r²SCAN-D4//ωB97X-D3(BJ) run on gaseous MoCpMe2, name: (cyclopentadienyl)dimethylmolybdenum (remark: a ground state's spin is unsure) finished: E_el(doublet) − E_el(quartet) = 0.17 eV
PBE0-D3(BJ)//ωB97X-D3(BJ) run on gaseous MoCl3(OtBu)⁻, quartet, anion of: (tert-butoxo)trichloromolybdenum (remark: the doublet is spin-contaminated, so the true gap may differ much) finished: E_el(doublet) − E_el(quartet) = 0.49 eV
r²SCAN-D4//ωB97X-D3(BJ) run on gaseous Re(O)Me⁻, quartet, anion of: methyloxorhenium (remark: a ground state's spin is unsure) finished: E_el(doublet) − E_el(quartet) = -0.05 eV
PBE0-D3(BJ)//ωB97X-D3(BJ) run on gaseous IrCp⁻, quartet, anion of: (cyclopentadienyl)iridium finished: E_el(doublet) − E_el(quartet) = 0.51 eV
r²SCAN-D4//ωB97X-D3(BJ) run on gaseous Ti(C5Me5), name: (pentamethylcyclopentadienyl)titanium (remark: the doublet is spin-contaminated, so the true gap may differ much; a ground state's spin is unsure) finished: E_el(doublet) − E_el(quartet) = 0.24 eV
PBE0-D3(BJ)//ωB97X-D3(BJ) run on gaseous WCp(CO)2, name: dicarbonyl(cyclopentadienyl)tungsten (remark: a ground state's spin is unsure) finished: E_el(doublet) − E_el(quartet) = 0.03 eV
ωB97M-V//ωB97X-D3(BJ) run on gaseous Co(EtCp)⁺, quartet, cation of: (ethylcyclopentadienyl)cobalt (remark: the doublet is spin-contaminated, so the true gap may differ much) finished: E_el(doublet) − E_el(quartet) = 0.31 eV
B2GP-PLYP-D3(BJ)//ωB97X-D3(BJ) run on gaseous RhO(OH)⁻, quartet, anion of: hydroxooxorhodium (remark: the doublet is spin-contaminated, so the true gap may differ much) finished: E_el(doublet) − E_el(quartet) = 0.29 eV
PBE0-D3(BJ)//ωB97X-D3(BJ) run on gaseous RuF3, name: ruthenium trifluoride finished: E_el(doublet) − E_el(quartet) = 0.51 eV
PBE0-D3(BJ)//ωB97X-D3(BJ) run on gaseous W(CO)2(N2)⁺, quartet, cation of: dicarbonyl(dinitrogen)tungsten finished: E_el(doublet) − E_el(quartet) = 0.11 eV
PBE0-D3(BJ)//ωB97X-D3(BJ) run on gaseous Re(O)Me⁺, quartet, cation of: methyloxorhenium (remark: the doublet is spin-contaminated, so the true gap may differ much; a ground state's spin is unsure) finished: E_el(doublet) − E_el(quartet) = 0.27 eV
B2GP-PLYP-D3(BJ)//ωB97X-D3(BJ) run on gaseous TiCl, name: titanium monochloride (remark: the doublet is spin-contaminated, so the true gap may differ much) finished: E_el(doublet) − E_el(quartet) = 0.39 eV